First-principles data

With BLYP, we obtain for Au2AgZn [P4/mmm] a D(E) averaged from about 0.2 eV below to about 0.2 eV above EF of 0.274 states/eV per atom and a mean Fermi speed of 11.65 10⁵ m/s.